First-principles data

An N atom (in C7H13HfN2; bonded to 2 C and Hf; accepting an H bond from O) of the adsorbed product of the step O-Hf(C5H5)(NMe2)2* + NH3 → O-Hf(C5H5)(NH2)(NMe2)* + HNMe2 (earlier: HfCp(NMe2)3 binds at O-H and loses NMe2 as HNMe2) on α-cristobalite SiO2(101) with 4.9 Q³ silanols/nm² (coverage 0.61 per nm²) was studied in r2SCAN ΔSCF on r2SCAN+rVV10 geometries (remark: not checked against measurements; the product may have lower forms), where its shift in N 1s core-electron binding energy (CEBE) from N coordinated to 2 C and one Hf in an isolated HfCp(NMe2)3 molecule equals 0.56 eV, its initial-state term of the nitrogen 1s core-level shift (CLS), taking nitrogen bonded to 2 C and Hf in an isolated (C₅H₅)Hf[N(CH₃)₂]₃ molecule as zero equals 1.10 eV and its final-state component of the N 1s CLS vs N bonded to 2 C and Hf in HfCp(NMe2)3(g) equals -0.54 eV.